r²SCAN run on monoclinic ZrO2 (P21/c, no. 14), (Ge_Zr–F_O) defect complex, +1 charge state, on the oxygen site with 3 zirconium neighbors between 2.05 and 2.16 Å (remark: such values missed their lab check, which had only other elements) finished: Zr 3d EB(defective) − EB(pristine) in the initial-state picture for an atom 3.0 Å from the defect centre = 0.08 eV, Zr 3d EB(defective) − EB(pristine) in the initial-state picture for an atom 3.2 Å from the defect centre = 0.39 eV